DFT results

r2SCAN+rVV10 run on Ta4GeTe (0 0 1) surface (No. 129) finished: specific surface energy = 0.3 J/m²
r2SCAN+rVV10 run on CsPbF3 (P4mm), (201) surface finished: specific surface energy = 0.3 J/m²
r²SCAN run on BaSr3In5Ga3Ge15 (02-21) surface (No. 146) (remark: may be polar) finished: specific surface energy = 0.7 J/m²
r²SCAN run on CdZnGe2AsP3 (P1), (001) surface finished: specific surface energy = 0.7 J/m²
r²SCAN run on Tc3Ge (P63/mmc), (0001) surface finished: specific surface energy = 1.6 J/m²
r²SCAN run on KGa5SnP6 (R3m), (0001) surface (remark: may be polar) finished: specific surface energy = 0.6 J/m²
r²SCAN run on ScTiO2(BO3) (Cc), (111) surface finished: specific surface energy = 0.9 J/m²
r2SCAN+rVV10 run on TiSeS (0001) surface (No. 156) finished: specific surface energy = 0.2 J/m²
r²SCAN run on Ba2HfTaO6 (1 1 1) surface (No. 225) finished: specific surface energy = 1.5 J/m²
r²SCAN run on Zn4BeS5 (1 0 0) surface (No. 119) finished: specific surface energy = 0.6 J/m²
r²SCAN run on Mn5FeAs4 (P-4m2), (101) surface finished: specific surface energy = 0.7 J/m²
r²SCAN run on Hg2In4Sn3 (1 1 8) surface (No. 139) finished: specific surface energy = 0.3 J/m²
r²SCAN run on CaMnO3 (Pnma), (210) surface finished: specific surface energy = 1.6 J/m²
r2SCAN+rVV10 run on Ta3SeS8 (0 0 1) surface (No. 11) finished: specific surface energy = 0.2 J/m²
r²SCAN run on Ca3SnTe4 (3 1 0) surface (No. 221) finished: specific surface energy = 0.4 J/m²
r²SCAN run on Sr3Ca2YAlSn5O18 (1 0 0) surface (No. 4) finished: specific surface energy = 1.4 J/m²
r2SCAN+rVV10 run on CuN3 (1 0 0) surface (No. 141) finished: specific surface energy = 0.2 J/m²
r²SCAN run on HoScS3 (Pnma), (001) surface finished: specific surface energy = 0.9 J/m²
r²SCAN run on RuSb2Te (0 1 0) surface (No. 14) finished: specific surface energy = 0.8 J/m²
r²SCAN run on Ca2H2Te (01-11) surface (No. 164) finished: specific surface energy = 0.3 J/m²
r²SCAN run on Ca2Lu2TaN5 (1 0 -3) surface (No. 5) finished: specific surface energy = 1.0 J/m²
r²SCAN run on La2O (1 1 0) surface (No. 123) finished: specific surface energy = 0.7 J/m²
r²SCAN run on V2ReH (1 0 1) surface (No. 119) finished: specific surface energy = 3.0 J/m²
r²SCAN run on Pd5AgHg2 (1 1 0) surface (No. 139) finished: specific surface energy = 1.3 J/m²
r²SCAN run on Ti2NbPt3Al2Ge (0 1 1) surface (No. 44) finished: specific surface energy = 1.9 J/m²
PBEsol run on orthorhombic CrB (0 1 0) surface, without spin polarization finished: specific surface energy = 3.7 J/m²
r²SCAN run on Sc6Au5 (Immm), (001) surface finished: specific surface energy = 1.2 J/m²
r²SCAN run on K2Si4O9 (C2/m), (001) surface finished: specific surface energy = 0.3 J/m²
r2SCAN+rVV10 run on Mg2CdZnSe4 (1 0 2) surface (No. 121) finished: specific surface energy = 0.6 J/m²
r²SCAN run on BaAg8 (0 1 0) surface (No. 44) finished: specific surface energy = 0.7 J/m²
r²SCAN run on Sc3B5C (11-21) surface (No. 189) finished: specific surface energy = 2.4 J/m²
PBEsol run on LiAl3Si6 (0 0 1) surface (No. 51) finished: specific surface energy = 0.9 J/m²